Computed values

We ran GGA-PBE on a (001) slab of monoclinic silver(I) carbonate (slab thickness = 4.9 Å) and found that its electron affinity is 4.27 eV. When the (10-10) surface of MgZnSe2 [P63mc] (10.8 Å film) is calculated with GGA-PBE, the electron affinity is 4.02 eV. We ran GGA-PBE on a (11-20) slab of trigonal ordered Sn0.25Si0.75 [P3m1, No. 156] (slab thickness 6.1 Å, H-passivated) and found that its electron affinity is 3.14 eV. We ran PBE+D3 on a (111) slab of cesium hexaiodostannate(IV) double perovskite (slab thickness = 20.0 Å) and found that its electron affinity is 5.51 eV.